DFT results

At the r2SCAN+rVV10 level, HBr on unpassivated GaN(10-10) (molecular adsorption, coverage 1.01 nm⁻²) (remark: at best metastable, as a reacted form is lower in r2SCAN+rVV10) shows a shortest interfacial Br-Ga bond, adsorbate Br to substrate Ga of 2.71 Å and a largest change in Br-H bond length on adsorption of 0.019 Å.